am-InGaZnO4, O atom (bonded to 2 Ga and 1 Zn; 3.75 Å from the defect) at interstitial H (charge +1; as a hydroxyl; nearest metals Ga at 2.4 Å, Zn at 2.6 Å, Ga at 2.6 Å, Ga at 3.1 Å and Zn at 3.1 Å)
functional: HSE06 on r²SCAN geometries
remark: such values missed their lab check; a learned potential made the glass; the sign means little, as η is near 1
C_Q(¹⁷O): 3.86 MHz

baddeleyite-type HfO2, Te atom occupying an O lattice site, O site with 3 Hf ligands, mean bond length 2.08 Å, net spin moment 1 μB when the charge is +1 and 0 μB when it is 0
functional: HISS
remark: it has rearranged away from the named sites; one charge is never the lowest (negative U); the host also self-traps holes; such barriers missed their lab check, and real ones can be far lower
activation barrier for capture of a hole at charge 0, Marcus model: 0.94 eV

gas-phase reaction HfCpCl3 + Si(OH)(NH2)3 → Hf(OSi(NH2)3)Cl3 + CpH, second reactant: a molecular model of a silanol on nitride; surface modeled: silicon nitride
functional: transition-state theory with Eckart tunneling on r²SCAN-D4//ωB97X-D3(BJ)
remark: not checked against measurements; another of the model's groups binds in the highest saddle, which may lie too low
log10 k_HPL at 100 °C (k in cm³/molecule/s): -17.9
log10 k_HPL at 200 °C (k in cm³/molecule/s): -17.8
log10 k_HPL at 300 °C (k in cm³/molecule/s): -17.7
log10 k_HPL at 400 °C (k in cm³/molecule/s): -17.6

initially bare Ir(111), after adsorbing 7.9 S per nm², 0.76 nm² cell
functional: rev-vdW-DF2//r²SCAN+rVV10
remark: r2SCAN+rVV10 missed its lab check on level shifts
vacuum level relative to the Fermi level: 4.74 eV
ΔΦ relative to the unmodified surface: -1.03 eV

Si, Ga–In complex (Ga_{Si}–In_{Si}), charge -1, spin 1/2, about C3v symmetry, nucleus: Si with 4 Si at 2.34 to 2.36 Å, 6.19 Å from the atom with the most spin, mean of 3 alike
functional: r²SCAN on HSE06 geometries
Voronoi spin population of the atom: 0.025 electrons

pristine W(110), reaction Hf(NMe2)4 → Hf(NMe2)3* + NMe2* (Hf(NMe2)4 = tetrakis(dimethylamido)hafnium) at a full inhibitor layer of butylamine (bound by BuNH2 → C4H10N* + ½ H2; 6.1 per nm²), less one molecule per cell,, supercell area of 1.48 nm²
functional: rev-vdW-DF2//r²SCAN+rVV10
remark: not checked against measurements; from a constrained structure, not a true saddle
transition-state energy relative to the separated reactants: 6.28 eV
activation barrier from the adsorbed state: 6.80 eV
shift of the transition-state energy by the inhibitor, inhibited less uninhibited surface, each at its best site: 9.28 eV

Ru(0001) slab with an ordered (2×2) overlayer of O adatoms in threefold hcp positions (¼ monolayer), O atom (bonded to C, and to Ru of the surface; one of 2 alike) of intact adsorbed RuCpEt(CO)2, adsorbate coverage of 0.99 per nm²
functional: r²SCAN ΔSCF on r²SCAN+rVV10 geometries
remark: its lab check passed, but had no case like this; at best metastable, as a reacted form is lower
O 1s XPS peak position on a Fermi-referenced binding-energy scale calibrated with one measured line: 531.13 eV

a-SiO2 with CH3 bonded to surface Si at 4.1 groups/nm², O atom (in OH; bonded to H, and to C of the surface; donating an H bond to O) of reacted O3 (split into CH3O (with CH3 from the slab, with no bond to the surface) and O2 (on C and Si)), adsorbate coverage of 0.69 per nm²
functional: PBEsol ΔSCF on r²SCAN+rVV10 geometries
remark: its lab check passed, but had no case like this; one small patch, and a learned potential made the glass; other products may be lower
O 1s BE (vs. E_vac of the adsorbate-free surface, one-point calibration to experiment): 538.23 eV
O 1s BE shift from the substrate signal: 0.93 eV

pristine Mo(110), reaction GaCl3 → GaCl2* + Cl* at a full inhibitor layer of (dimethylamino)trimethylsilane (bound by SiMe3(NMe2) → SiC5H14N* + ½ H2; 2.0 per nm²), less one molecule per cell,, cell footprint 1.54 nm², gas pressure set to 10 Pa
functional: transition-state theory on optB88-vdW//r²SCAN+rVV10
remark: not checked against measurements; an upper limit; with estimated vibrations
log10 of the reactive uptake coefficient at 250 °C: 0.0

H-terminated Si0.5Ge0.5(100)-(2×1) with one H per dimer atom, etch step (*Ge)(*GeH)(*Si)Si(OH) + H2O(g) → (*GeH)(*Si)Si(OH)2 + *GeH (H2O breaking the Si-Ge back bond), target Si bound before the step to O at 1.66 Å, another Si at 2.36 Å and two Ge neighbours at 2.40 and 2.47 Å, 2.40 Å bond severed, in-plane cell area 1.22 nm²
functional: transition-state theory on HSE06-D3(BJ)//r²SCAN+rVV10 with a ωB97M-V cluster correction
remark: r2SCAN+rVV10 missed its lab check on barriers; one random arrangement of the alloy
base-10 logarithm of the reaction rate in s⁻¹ per unoccupied site, starting from the gaseous reactant at 1 Torr and 25 °C: -16.5
base-10 logarithm of the reaction rate in s⁻¹ per unoccupied site, starting from the gaseous reactant at 1 Torr and 250 °C: -8.8
base-10 logarithm of the reaction rate in s⁻¹ per unoccupied site, starting from the gaseous reactant at 1 Torr and 600 °C: -4.5
log10 of the rate constant in s⁻¹ for reaction from the adsorbed state at 25 °C: -13.9
log10 of the rate constant in s⁻¹ for reaction from the adsorbed state at 250 °C: -3.3
log10 of the rate constant in s⁻¹ for reaction from the adsorbed state at 600 °C: 2.4

(100) facet of LiF, reaction Li* + PMe3(g) → Li(PMe3)* at a top Li atom (originally bonded to 5 F), cell area 1.18 nm²
functional: rev-vdW-DF2//r²SCAN+rVV10
remark: not checked against measurements
reaction energy of the ligand's uptake: -0.34 eV

unsupported 8-cation-layer (111) slab cleaved from ferroelectric o-Hf0.5Zr0.5O2 (Pca21), polarization along c, alternating Hf and Zr planes, 1 F⁻ adsorbed on the positive surface and as many O replaced by F on the negative surface per 45 Å² cell
functional: one-shot HSE06 on r²SCAN+rVV10 orbitals and geometries
remark: not checked against measurements
surface energy per unit area (mean of both faces, relative to the crystal and free HF and H2O at 0 K): 0.77 J/m²
total energy referenced to the monoclinic (P21/c) bulk crystal and isolated HF and H2O at T = 0 K: 201.7 meV per cation
parent-crystal ΔE vs. bulk monoclinic (P21/c): 66.1 meV per cation
E(modified film + released H2O) − E(bare film + consumed HF), per pair of charges added to the faces: -3.444 eV
shift in bulk-based ionization potential from the bare-slab value (averaged over both surfaces): 0.11 eV

gaseous MoO2Cl(OEt), name: chloro(ethoxo)dioxomolybdenum
functional: ωB97X-D3(BJ)
shortest distance from the central molybdenum atom to a ligand oxygen atom: 1.669 Å
longest Mo–O distance from the central atom to a ligand: 1.840 Å
R_Mo–Cl: 2.264 Å
smallest angle between Mo–Cl and Mo–O bonds at the same Mo atom: 109 °
maximum bond angle θ(Cl-Mo-O): 110 °
O–Mo–O angle: 109 °

amorphous gallium-zinc oxide (1:2 Ga:Zn), hydroxyl's O at interstitial H (charge +1)
functional: LAK ΔSCF on r²SCAN geometries
remark: a learned potential made the glass; without the cell's charged background, about 0.2 eV higher per unit of positive charge; most sites include a lasting rearrangement of the glass
mean O 1s binding energy of 8 sites minus that of all O atoms in the defect-free film: 1.63 eV
O 1s binding energy minus its mean over O atoms in the defect-free film, lowest of 8 sites: 0.73 eV
O 1s core-level binding energy shift relative to the O average in the defect-free film (maximum over 8 sites): 2.51 eV

gaseous RhCl2(NH2), name: amidodichlororhodium
functional: ωB97M-V without VV10//ωB97X-D3(BJ)
remark: a ground state's spin is unsure
dipole moment: 4.53 D

Ir(CH2CHCH2)* -> Ir(CH2CCH2)* + H* on IrSi(011) with Si termination, in the b < a < c setting
functional: optB88-vdW//rev-vdW-DF2
remark: the same calculation in rev-vdW-DF2 missed its lab check; the barrier may be too low, as DFT didn't follow the whole path
activation energy from the adsorbed reactant: 1.39 eV

alpha-Al2O3, Mo atom occupying an Al lattice site, q = +3
functional: r2SCAN
remark: such values missed their lab check
initial-state O 1s core-level binding-energy shift relative to the perfect crystal, averaged over 3 atoms 1.8 Å from the defect center: 3.36 eV
initial-state O 1s core-level binding-energy shift relative to the perfect crystal, averaged over 3 atoms 2.0 Å from the defect center: 2.43 eV
initial-state O 1s core-level binding-energy shift relative to the perfect crystal, averaged over 3 atoms 3.2 Å from the defect center: 1.27 eV

gas-phase dissociation Hf(NMe2)2(NEtMe)⁻ → Hf(NMe2)2⁻ + NEtMe
functional: ωB97M-V//ωB97X-D3(BJ)
remark: not checked against measurements; more diffuse functions might bind the anion more
energy change on dissociation at 0 K: 3.82 eV

the aqueous cleavage of the Si-O bond of SiF3-OH by OH⁻, 3 further explicit waters, etchant at 1 mol/L, associative path
functional: r²SCAN-D4/SMD//B3LYP-D4
remark: this method missed its lab check
reactant-complex free energy at 25 °C, referenced to the free reactants: -47.6 kJ/mol
G(TS1) − ΣG(isolated reactants) at 25 °C (Si–O bond formation and 2 H transfers): -10.7 kJ/mol
Gibbs free energy of the first intermediate (adduct) relative to the separated reactants at 25 °C: -72.8 kJ/mol
ΔG‡(TS2) with respect to the separated reactants for Si–O bond formation at 25 °C: -34.9 kJ/mol
relative free energy at 25 °C of the adduct formed as the second intermediate, with the sum of the isolated reactants set to zero: -38.6 kJ/mol
relative free energy of TS3 (2 H transfers, 25 °C, isolated reactants = 0): -17.7 kJ/mol

amorphous Si3N4 with 4.3 NH2 and 4.3 NH per nm², dicarbonyl(cyclopentadienyl)(ethyl)ruthenium adsorbed on a full inhibitor layer of acetylacetone (enol) (bound by Hacac + NH2* → C5H7O2* + NH3; 3.4 per nm²), 1.16 nm² cell, gas at 10 Pa
functional: transition-state theory on HSE06-D3(BJ)//r²SCAN+rVV10
remark: not checked against measurements; one patch of a glass that a learned potential made; the slab has a lower form; with estimated vibrations
common logarithm of the fraction of sites occupied by the intact molecule at equilibrium at 250 °C, disregarding reactions: -8.5

Si dangling bond with mixed back-bonding (two C, one N) near nitrided-SiO2-covered 4H-SiC(11-20), 0.6 Å into the 4H-SiC from interface 2, total charge -1, reaction: Si-H + H in a bond of the channel → bare Si + H2
functional: r²SCAN + transition-state theory with a kT/h prefactor
remark: one path at one site in one model; the bonds that change differ from those named; the same calculation in HSE06 missed its lab check
log₁₀ of the forward reaction rate (s⁻¹) including zero-point energy at 125 °C: -5.6
log₁₀ of the forward reaction rate (s⁻¹) including zero-point energy at 400 °C: 2.2
log10 of the reverse-reaction rate per second with zero-point vibrational energy correction, 125 °C: 6.6
log10 of the reverse-reaction rate per second with zero-point vibrational energy correction, 400 °C: 9.4

beryllium-doped wurtzite ZnO (41.7% of cation sites), no applied stress, one SQS realization with cell contents Zn28Be20O48, uniformly poled (one domain)
functional: r²SCAN+rVV10
remark: not checked against measurements
elastic stiffness constant C11: 266 GPa
elastic stiffness constant C12: 131 GPa
elastic stiffness constant C13: 119 GPa
elastic stiffness constant C33: 281 GPa
elastic stiffness constant C44: 61 GPa

clean (110) surface of NiAl, F atom (bonded to W, and to Al of the surface; F-W 2.07 Å, F-surface Al 1.86 Å; one of 2 alike) of intact adsorbed WF6, adsorbate coverage of 1.08 per nm²
functional: RPBE ΔSCF on r²SCAN+rVV10 geometries
remark: its lab check passed, but had no case like this; partly dissociated, with a bond stretched by over 18%; may be in another magnetic state; at best metastable, as a reacted form is lower
F 1s XPS peak position on a Fermi-referenced binding-energy scale calibrated with one measured line: 685.12 eV

gaseous Ni(PF3), name: (trifluorophosphine)nickel
functional: r²SCAN-D4//ωB97X-D3(BJ)
remark: not checked against measurements; the double hybrid and the other functionals disagree
IE_v: 8.09 eV
adiabatic IP: 7.68 eV

bare Rh(111) surface, Cl atom (in ClIn; bonded to In) of reacted InCl3 (split into ClIn (on Rh) and 2 × Cl (on Rh)), adsorbate coverage of 1.01 per nm²
functional: r²SCAN ΔSCF on r²SCAN+rVV10 geometries
remark: not checked against measurements; other products may be lower; a charge-transfer final state, so the main line may lie higher
Cl 2p3/2 core-level shift (CLS) from Cl bound to In in gas-phase InCl3 after conversion to the vacuum scale by adding the adsorbate-free surface's work function: -2.83 eV
final-state component ΔE_final of the Cl 2p3/2 shift from Cl bonded to In in InCl3 gas, after addition of the work function of the surface without adsorbate: -2.15 eV

atomic P adlayer on Pt(111), A = 1.29 nm²
functional: r²SCAN+rVV10//rev-vdW-DF2
remark: the surface itself rearranges
average formation energy per adsorbate at a coverage of 9.3 nm⁻², relative to gas-phase PH3 and H2: -1.48 eV
average formation energy per adsorbate at a coverage of 11.7 nm⁻², relative to gas-phase PH3 and H2: -1.18 eV

m-phase HfO2(010) film between TiN(001) contacts with 7.5 added oxygen atoms per square nanometer, O atom (bonded to 2 Ti at 1.76 to 2.13 Å and 1 Hf at 2.09 Å; 3.1 Å from the defect's centre; 2.0 Å into the monoclinic HfO2(010) from the electrode's outer plane) at Si on Hf's site (3.4 Å into the monoclinic HfO2(010) from the electrode's outer plane) in a stack
functional: r²SCAN ΔSCF
remark: atoms' shifts narrowly missed their lab check; one small model of the interface; the shift's zero is unsure by a few tenths of an eV
O 1s CLS vs. the average BE 3–5.5 Å from the metal in defect-free m-HfO2(010): -0.81 eV

yttrium-doped wurtzite GaN (33.3% of cation sites), (0001) film, 0% epitaxial strain, one Ga32Y16N48 SQS supercell
functional: r²SCAN+rVV10
effective coordination number of gallium: 3.9
mean Ga bond length: 1.973 Å
effective coordination number of yttrium: 4.0
mean Y bond length: 2.232 Å
effective coordination number of nitrogen: 3.6
mean N bond length: 2.021 Å

gas-phase dissociation FeCpCl(CO)2⁺ → FeCp(CO)2⁺ + Cl
functional: ωB97M-V//ωB97X-D3(BJ)
remark: not checked against measurements
energy change on dissociation at 0 K: 2.29 eV

GaAs(110), with one OH on each top Ga and one H on each top As, etch step *Ga + *OH + HF(g) + H2O(g) → *Ga-F + H2O(g) + H2O(g) (HF turning OH into H2O, with H2O as the proton's relay), cell area 1.35 nm²
functional: r²SCAN+rVV10
remark: the surface is metastable, as it has a lower form
interatomic Ga-F distance in the activated complex (bond made by the reaction): 2.32 Å
O-H distance at the transition state (a bond that the reaction forms, shorter of two): 1.32 Å
O-H distance at the transition state (a bond that the reaction forms, longer of two): 1.77 Å
r(F-H) at the TS, bond broken: 1.06 Å
r(O-H) at the TS, bond broken: 0.98 Å
r(O-Ga) at the TS, bond broken: 1.84 Å

bare (100) surface of TiN, ordered monolayer of the phosphonic acid C12H11O3P (R-PO(OH)2 → RPO3H* + ½ H2, R = biphenyl-4-yl), packing density 3.74 molecules/nm², 1 per supercell
functional: optB88-vdW on rev-vdW-DF2 geometries
remark: this kind of calculation missed its lab check; such changes were mostly too negative; noisy by about 0.05 eV
work function shift ΔΦ on coating: 0.19 eV

HCl adsorbed on bare Co(0001), coverage 1.19 per nm², intact
functional: vdW-DF2
remark: the same calculation in r2SCAN+rVV10 missed its lab check; at best metastable, as a reacted form is lower in r2SCAN+rVV10
energy of adsorption, negative when adsorption is favorable: -0.17 eV